With r²SCAN, we obtain for O trapped at a vacancy of W in WN (Pm-3m) (remark: not checked against measurements; the lowest interstitial has a host atom off its site, which may take a high barrier to reach; in the undisturbed crystal it would dissolve less, bind to vacancies much more strongly and perhaps move faster) a log₁₀ c_v for 50% O trapping at 100 °C (c_v in vacancies per host atom) of -32.4, a log₁₀ c_v for 50% O trapping at 400 °C (c_v in vacancies per host atom) of -18.2 and a log₁₀ c_v for 50% O trapping at 800 °C (c_v in vacancies per host atom) of -11.7.